Calculated properties

According to r2SCAN+U, Sr3NiRhO6 (R-3c) has a ∂Eg/∂p of -7.1 meV/GPa, a calculated band gap volume deformation potential of 0.85 eV, a calculated logarithmic volume derivative of the minimum direct bandgap of 0.79 eV, a logarithmic derivative of the magnetic moment with respect to volume of 0.46 and a bulk modulus B of 119 GPa. According to r2SCAN, RbPtTeO6 (P312) has a calculated band gap of the insulating spin channel of 2.77 eV. At the r2SCAN level, Sn-119 Mossbauer data on Cs2ZnSn (Cmcm) shows a chemical isomer shift of tin relative to SnO2 or CaSnO3 of 2.00 mm/s, a Mössbauer quadrupole splitting of tin of -0.15 mm/s, a tin electric field gradient (Vzz) of 1.76 ×10²¹ V/m² and a Sn-site field-gradient asymmetry parameter of 0.43. According to r2SCAN, MoCo2Ni (I4/mmm) (remark: metallic, and in good metals electrons carry most of the heat) has a ratio of bulk modulus to shear modulus of 2.63, a longitudinal sound velocity vL of 5.96 km s⁻¹, a transverse acoustic velocity of 2.99 km s⁻¹, an average sound speed v_avg of 3.36 km s⁻¹, a θ_Debye of 436 K and a theoretical minimum κL of 1.3 W m⁻¹ K⁻¹.